Simulation summary

Task: estimate the DFT-HSE06 result for Na2SiO3 in Cmc2_1, orthorhombic.
Answer: theoretical smallest valence-to-conduction band separation at the same k-point 6.06 eV and theoretical fundamental gap including spin–orbit effects 5.75 eV

Task: estimate the DFT-r2SCAN result for B2S3 in Cc, monoclinic.
Answer: stiffness coefficient c46 -4.1 GPa